Crystal; Space group; Functional; Result; measured
NaRuO3; Pnna, No. 52; r2SCAN; computed electronic band gap 0.84 eV; -
LiMn4GaAs4; I-42m; r2SCAN; volume 20.8 Å3/atom; -
YMnFe2Co2; Imm2, No. 44; r2SCAN; "mass per unit volume 7.17 g/cm^3; ΔE vs. competing phases 75 meV atom⁻¹; E_coh 4.45 eV atom⁻¹; density of states at the Fermi level 0.35 per eV per atom"; -
Rb2NbClF6; Fmm2, No. 42; HSE06+D3; computed electronic band gap 5.01 eV; -
Pb2GaTaO6; R3, No. 146; PBE; computed electronic band gap 2.94 eV; -
ZrNiGe; P6_3mc, No. 186; PBE; heat of formation -0.79 eV atom⁻¹; -
zinc-blende BeSe; -; r2SCAN; "mass per unit volume 4.25 g/cm^3; ΔE vs. competing phases -939 meV atom⁻¹; E_coh 4.10 eV atom⁻¹"; density 4.315 g/cm³ (sphalerite), cohesive energy 725 kJ/mol (heats of formation)
PuO2(OH)2; Pc, No. 7; r²SCAN+rVV10; heat of formation -1.96 eV atom⁻¹; -
Lu4Cu3ZnO12; Pm, No. 6; r2SCAN; computed electronic band gap 0.00 eV; -
Cd2HfTiO6; R3; PBE; net magnetic moment μ 0.00 μB per atom; -
Cu6SnWS8; P-4m2, No. 115; r2SCAN; net magnetic moment μ 0.00 μB per atom; -
SrAuGe3; I4mm; r2SCAN; net magnetic moment μ 0.00 μB per atom; -
MgGe2F6; C2/c, No. 15; a learned potential, quasi-harmonic to first order, on a structure that the potential relaxed and DFT didn't; "direction-averaged linear CTE at 300 K (MLIP) 24.2 ppm/K; average Grüneisen parameter at 300 K from a machine-learning potential 0.31; MLIP-predicted isochoric thermal pressure coefficient at 300 K 0.57 MPa/K"; -
Mn4Bi3Sb; P6_3/mmc, No. 194; r2SCAN; "mass per unit volume 8.48 g/cm^3; ΔE vs. competing phases 7 meV atom⁻¹; E_coh 2.87 eV atom⁻¹; density of states at the Fermi level 0.39 per eV per atom"; -
CaCO3; R32, No. 155; optB86b-vdW; net magnetic moment μ 0.00 μB per atom; -
Y3Ni2Zn2Si4; C2/m, No. 12; r2SCAN; heat of formation -0.76 eV atom⁻¹; -